Crystal  Space group  Case  Method  Remark  Surface energy [J m-2]  experiment
(100) IrLaSi₃ surface  I4mm  film thickness 8.5 Å  GGA-PBEsol  -  1.4  -
(112̄0) InZnScO₄ surface  R3m  film thickness 3.4 Å  GGA-PBE  -  0.8  -
(110) ordered Hf₀.₈Ti₀.₂N surface  I4/mmm  film thickness 4.5 Å  GGA-PBEsol  -  1.7  -
(001) ZrGe₂ surface  Cmcm  film thickness 5.7 Å  PET-MAD-S 1.6 (machine-learned potential)  -  1.4  -
(001) HgGa surface  P2₁3  film thickness 8.6 Å  DFT-LDA  doubtful: it includes the strain energy of another functional's geometry  0.3  -
(112̄0) CuPt-ordered GaAs₀.₅Sb₀.₅ surface  R3m  film thickness 6.4 Å  PET-MAD-S 1.6 (machine-learned potential)  -  0.6  -
(110) LaB₆ surface  Pm3̄m  film thickness 11.8 Å  GGA-PBE  -  2.8  -
(001) Ni₄HfAs₂ surface  P4₂/mnm  film thickness 7.5 Å  r2SCAN+rVV10  doubtful: it includes the strain energy of another functional's geometry  2.0  -
B2NAs  C2/m  (010) surface, 5.3 Å film  DFT-LDA  doubtful: it includes the strain energy of another functional's geometry  1.2  -
(112̄0) AlInCaO₄ surface  R3m  film thickness 8.5 Å  GGA-PBE  doubtful: it includes the strain energy of another functional's geometry  0.5  -
(101̄0) wurtzite AlN surface  P6₃mc  film thickness 10.8 Å  GGA-PBEsol  -  2.3  -
cubic Ag2O  Pn-3m  (111) surface, 5.4 Å film  r2SCAN meta-GGA  doubtful: it includes the strain energy of another functional's geometry  0.7  -
(0001) ordered W₀.₈Mo₀.₂ surface  R3̄m  film thickness 18.2 Å  AM05  doubtful: it includes the strain energy of another functional's geometry  4.1  -
(010) ordered W₀.₅Mo₀.₅Si₂ surface  Cmmm  film thickness 11.8 Å  AM05  doubtful: it includes the strain energy of another functional's geometry  2.8  -
(112̄0) Pb₃S₂Se surface  P3̄m1  film thickness 6.3 Å  LAK  doubtful: it includes the strain energy of another functional's geometry  0.6  -
(001) rocksalt ZrC surface  Fm3̄m  film thickness 18.7 Å  GGA-PBE  doubtful: it includes the strain energy of another functional's geometry  1.5  ZrC (Fm-3m): mean surface energy 0.9 J/m²
(100) NiFe₄ surface  C2/m  film thickness 5.8 Å  MEAM (force field)  -  2.4  -
(100) FeLiP surface  P4/nmm  film thickness 3.6 Å  PET-OMat-S (machine-learned potential)  -  1.4  -
(010) Ta₂O₅ surface  Cmmm  film thickness 13.1 Å  GGA-PBE  -  0.6  -
(110) TaO₂ surface  I4₁/amd  film thickness 5.7 Å  r2SCAN meta-GGA  -  2.1  -
(112̄0) Al₂GaAsSb₂ surface  P3m1  film thickness 6.4 Å  LAK  doubtful: it includes the strain energy of another functional's geometry  0.7  -
(110) rocksalt ZnO surface  Fm3̄m  film thickness 13.8 Å  GGA-PBE  -  1.4  -
stumpflite (PtSb)  -  (112̄0) slab, film thickness 4.2 Å  SevenNet-0 (machine-learned potential)  -  0.4  -
(110) ordered Ge₀.₅Si₀.₅O₂ surface  C222₁  film thickness 15.2 Å  GGA-PBE  -  0.9  -
CeTe  Fm-3m  (001) surface, 6.2 Å film  SevenNet-0 (machine-learned potential)  -  0.3  -
(001) cubic ZrN surface  -  film thickness 6.9 Å  DFT-LDA  -  1.8  -
(100) WTiO₅ surface  Pmn2₁  film thickness 5.7 Å  r2SCAN meta-GGA  doubtful: it includes the strain energy of another functional's geometry  0.7  -
(112̄0) FeLiN surface  P6₃mc  film thickness 7.3 Å  BLYP  doubtful: it includes the strain energy of another functional's geometry  1.4  -
(101̄1) Au₂La surface  P6/mmm  film thickness 8.1 Å  PET-OMAD-S (machine-learned potential)  -  0.7  -
(100) AlInO₃ surface  C2/m  film thickness 18.9 Å  GGA-PBEsol  -  0.5  -
(110) cubic AlSb surface  -  film thickness 6.5 Å  r2SCAN meta-GGA  -  0.7  -
(101) TiSb₂ surface  I4/mcm  film thickness 10.8 Å  r2SCAN+SOC  doubtful: it includes the strain energy of another functional's geometry  0.9  -